At the r²SCAN-D4//ωB97X-D3(BJ) level, the gas-phase dissociative ionization e⁻ + GaMe2(dmae) → GaMe2 + dmae⁺ (rearranged) + 2 e⁻ (dmae: 2-dimethylaminoethoxo) (remark: not checked against measurements) shows a thermodynamic threshold (T = 0 K) of 9.56 eV. At the r²SCAN-D4//ωB97X-D3(BJ) level, the gas-phase ion-pair dissociation e⁻ + CdI2 → CdI⁺ + I⁻ + e⁻ (remark: not checked against measurements) shows a thermodynamic threshold (T = 0 K) of 8.07 eV. At the CCSD(T)//ωB97X-D3(BJ) level, the gas-phase electron collision with CF3CF=CHF that yields a singly charged atomic fluorine cation, neutral CF3CCHF and 2 free electrons (parent molecule: (Z)-1,2,3,3,3-pentafluoropropene) shows a thermodynamic threshold (T = 0 K) of 22.52 eV. At the B2GP-PLYP-D3(BJ)//ωB97X-D3(BJ) level, the gas-phase ion-pair dissociation e⁻ + LaCl2 → LaCl⁺ + Cl⁻ + e⁻ (remark: not checked against measurements) shows a thermodynamic threshold (T = 0 K) of 7.44 eV. At the B2GP-PLYP-D3(BJ)//ωB97X-D3(BJ) level, the gas-phase dissociative electron attachment e⁻ + RuCpH(CO) → RuH(CO) + Cp⁻ (remark: not checked against measurements) shows a thermodynamic threshold (T = 0 K) of 2.20 eV. According to PBE0-D3(BJ)//ωB97X-D3(BJ), H-atom loss on electron ionization of gaseous GaH3(AsH3) (products: GaH2(AsH3)⁺ + H + 2 e⁻) (remark: not checked against measurements) has a thermodynamic threshold (T = 0 K) of 9.28 eV. At the B2GP-PLYP-D3(BJ)//ωB97X-D3(BJ) level, electron-attachment-induced dissociation of gaseous BrCl into Cl⁻ and a neutral bromine atom (remark: not checked against measurements) shows a thermodynamic threshold (T = 0 K) of -1.46 eV. At the ωB97M-V//ωB97X-D3(BJ) level, the gas-phase dissociative ionization e⁻ + SiMe2(NHMe) → SiMe(NHMe) + CH3⁺ + 2 e⁻ (remark: not checked against measurements) shows a thermodynamic threshold (T = 0 K) of 11.64 eV. According to PBE0-D3(BJ)//ωB97X-D3(BJ), the gas-phase dissociative electron attachment e⁻ + VCp2 → VCp⁻ + Cp (remark: not checked against measurements; a ground state's spin is unsure) has a thermodynamic threshold (T = 0 K) of 4.56 eV. At the B2GP-PLYP-D3(BJ)//ωB97X-D3(BJ) level, the gas-phase ion-pair formation e⁻ + GaH(OEt) → Ga(OEt)⁺ + H⁻ + e⁻ (remark: not checked against measurements) shows a thermodynamic threshold (T = 0 K) of 9.45 eV. According to ωB97M-V//ωB97X-D3(BJ), the appearance of H⁺ from gaseous PHCl under electron impact (co-products: PCl + 2 e⁻) (remark: not checked against measurements) has a thermodynamic threshold (T = 0 K) of 16.53 eV. At the r²SCAN-D4//ωB97X-D3(BJ) level, Br-atom loss on electron ionization of gaseous CClBrI (products: CClI⁺ + Br + 2 e⁻) (remark: not checked against measurements) shows a thermodynamic threshold (T = 0 K) of 10.89 eV. At the r²SCAN-D4//ωB97X-D3(BJ) level, the gas-phase dissociative ionization e⁻ + Si(nBu)F3 → Si(nBu)F2⁺ + F + 2 e⁻ (remark: not checked against measurements) shows a thermodynamic threshold (T = 0 K) of 13.89 eV. According to B2GP-PLYP-D3(BJ)//ωB97X-D3(BJ), the gas-phase dissociative ionization e⁻ + SnEtCl2 → SnEtCl + Cl⁺ + 2 e⁻ (remark: not checked against measurements) has a thermodynamic threshold (T = 0 K) of 15.44 eV. At the B2GP-PLYP-D3(BJ)//ωB97X-D3(BJ) level, the gas-phase ion-pair formation e⁻ + GaH(OMe) → GaH⁺ + OCH3⁻ + e⁻ (remark: not checked against measurements) shows a thermodynamic threshold (T = 0 K) of 9.27 eV. At the ωB97M-V//ωB97X-D3(BJ) level, the gas-phase dissociative electron attachment e⁻ + BCl2(NEtMe) → BCl(NEtMe) + Cl⁻ (remark: not checked against measurements) shows a thermodynamic threshold (T = 0 K) of 1.67 eV. According to r²SCAN-D4//ωB97X-D3(BJ), gas-phase SiH⁺ formation via e⁻ + Si2H3 → SiH2 + SiH⁺ + 2e⁻ (parent molecule: disilenyl radical) (remark: not checked against measurements) has a thermodynamic threshold (T = 0 K) of 11.00 eV. According to ωB97M-V//ωB97X-D3(BJ), the gas-phase ion-pair formation e⁻ + BiBr3 → BiBr2⁺ + Br⁻ + e⁻ (remark: not checked against measurements) has a thermodynamic threshold (T = 0 K) of 7.35 eV. According to r²SCAN-D4//ωB97X-D3(BJ), the appearance of Cl⁺ from gaseous TaF3Cl2 under electron impact (co-products: TaF3Cl + 2 e⁻) (remark: not checked against measurements) has a thermodynamic threshold (T = 0 K) of 17.32 eV. At the PBE0-D3(BJ)//ωB97X-D3(BJ) level, the gas-phase dissociative ionization e⁻ + InFBr2 → InFBr⁺ + Br + 2 e⁻ (remark: not checked against measurements) shows a thermodynamic threshold (T = 0 K) of 11.44 eV. According to ωB97M-V//ωB97X-D3(BJ), the gas-phase dissociative ionization e⁻ + mmp → CH3OCH2C(CH3)2 + O⁺ + 2 e⁻ (parent molecule: 1-methoxy-2-methyl-2-propoxyl radical) (remark: not checked against measurements; unsure, as CCSD(T) disagrees) has a thermodynamic threshold (T = 0 K) of 17.81 eV. At the ωB97M-V//ωB97X-D3(BJ) level, the gas-phase dissociative electron attachment e⁻ + SnCl2(NMe2)2 → SnCl(NMe2)2⁻ + Cl (remark: not checked against measurements) shows a thermodynamic threshold (T = 0 K) of 0.94 eV. According to ωB97M-V//ωB97X-D3(BJ), the RuH2(CO)⁻ + CO⁺ ion-pair channel of gas-phase RuH2(CO)2 under electron impact (remark: not checked against measurements) has a thermodynamic threshold (T = 0 K) of 14.79 eV. At the PBE0-D3(BJ)//ωB97X-D3(BJ) level, the gas-phase dissociative ionization e⁻ + Si(NMe2)(OMe)2 → Si(NMe2)(OMe) + OCH3⁺ (rearranged) + 2 e⁻ (remark: not checked against measurements) shows a thermodynamic threshold (T = 0 K) of 10.06 eV. According to PBE0-D3(BJ)//ωB97X-D3(BJ), the gas-phase ion-pair formation e⁻ + P(OH) → P⁺ + OH⁻ + e⁻ (remark: not checked against measurements) has a thermodynamic threshold (T = 0 K) of 12.70 eV. At the B2GP-PLYP-D3(BJ)//ωB97X-D3(BJ) level, the gas-phase dissociative electron attachment e⁻ + MoCl4(NMe2) → MoCl4 + NMe2⁻ (remark: not checked against measurements; spin-contaminated) shows a thermodynamic threshold (T = 0 K) of 1.42 eV. According to PBE0-D3(BJ)//ωB97X-D3(BJ), the gas-phase ion-pair formation e⁻ + AlMeI → AlMe⁺ + I⁻ + e⁻ (remark: not checked against measurements) has a thermodynamic threshold (T = 0 K) of 7.03 eV. According to PBE0-D3(BJ)//ωB97X-D3(BJ), the dissociative attachment of a free electron to BrCN (gas phase, products CN⁻ and Br) (parent molecule: cyanogen bromide) (remark: not checked against measurements) has a thermodynamic threshold (T = 0 K) of 0.08 eV. According to CCSD(T)//ωB97X-D3(BJ), the dissociative attachment of a free electron to ZrH2 (gas phase, products ZrH⁻ and H) (remark: not checked against measurements) has a thermodynamic threshold (T = 0 K) of 2.13 eV. According to PBE0-D3(BJ)//ωB97X-D3(BJ), electron-induced dipolar dissociation of gaseous (AlH3)2 to AlH3⁺ + AlH3⁻ (remark: not checked against measurements) has a thermodynamic threshold (T = 0 K) of 11.27 eV. According to PBE0-D3(BJ)//ωB97X-D3(BJ), the gas-phase dissociative electron attachment e⁻ + YCl2(NEtMe) → YCl2⁻ + NEtMe (remark: not checked against measurements) has a thermodynamic threshold (T = 0 K) of 2.30 eV. According to PBE0-D3(BJ)//ωB97X-D3(BJ), the dissociative attachment of a free electron to MoF2 (gas phase, products MoF⁻ and F) (remark: not checked against measurements; a ground state's spin is unsure) has a thermodynamic threshold (T = 0 K) of 4.47 eV.